DFT results

When gamma-Nb4N3 is calculated with GGA-PBEsol, the shear modulus is 154 GPa and the Young's modulus is 395 GPa.
We ran HSE06 on Cr6O11 [P-1] and found that its magnetic moment is 0.82 μB per atom.
We ran r²SCAN on CuHg2AlS4 [I-4, tetragonal] and found that its theoretical band gap is 0.50 eV.
We ran r²SCAN on Cr2Ga [I4/mmm, tetragonal] and found that its volume is 13.6 Å³ per atom.
We ran r²SCAN on Pr2Ni3Ge5 [Ibam, orthorhombic] and found that its density is 7.89 g/cm³, its energy above competing phases is 12 meV/atom and its states at Fermi level is 0.30 per eV per atom.
We ran r²SCAN on a V3N2(012) slab [Pmn21, orthorhombic] and found that its surface energy is 2.64 J/m².
We ran diffusion Monte Carlo on cohesion (with LDA's fixed nodes) on CsCaPO4 [P21/m] and found that its cohesive energy by diffusion Monte Carlo is 5.29 eV per atom.
When Nb2VC2 [C2/m, monoclinic] is calculated with r²SCAN, the formation energy is -0.61 eV per atom.
When Mn3Ga4 [C2/m, monoclinic] is calculated with r²SCAN, the density is 6.78 g/cm³, the energy above competing phases is 65 meV/atom, the cohesive energy is 3.15 eV/atom and the states at Fermi level is 0.41 per eV per atom.
When the (211) surface of ScIn [P4/mmm] is calculated with r²SCAN, the surface energy is 1.19 J/m².
We ran rev-vdW-DF2 on Bi3InSe6 [R3m, rhombohedral] and found that its magnetic moment is 0.00 μB per atom.
When CaC2-III [C2/m] is calculated with r²SCAN+rVV10, the theoretical band gap is 2.53 eV.
We ran r²SCAN on Fe13Ti7O30 [P1, triclinic] and found that its shear modulus is 67 GPa and its Young's modulus is 181 GPa.
When η-carbide-type Ti4Cu2O is calculated with r²SCAN, the density is 6.02 g/cm³, the energy above competing phases is -37 meV/atom, the cohesive energy is 5.17 eV/atom and the states at Fermi level is 0.57 per eV per atom.
When a CdCr2SeS3(103) slab [Imm2, orthorhombic] is calculated with r²SCAN (remark: may be polar), the surface energy is 0.79 J/m².
When Hf2CoAs [P21/m, monoclinic] is calculated with r²SCAN, the bulk modulus is 148 GPa.